Calculated properties

Task: estimate the r2SCAN+rVV10 result for tricalcium diantimonide (Ca3Sb2) (P-3m1).
Answer: effective mass of holes in the a–b plane 1.1 m_0 and mh* along c 0.19 m_0

Task: estimate the r2SCAN+rVV10 result for MnRb3Sc3Te8 (R-3m).
Answer: magnitude of CQ(Mn) 3.62 MHz, highest pure quadrupole resonance frequency of manganese 1.09 MHz, Vzz(Sc) 0.57 ×10²¹ V/m², η of the EFG at Sc 0.54, magnitude of CQ(Sc) 3.03 MHz and highest pure quadrupole resonance frequency of scandium 0.630 MHz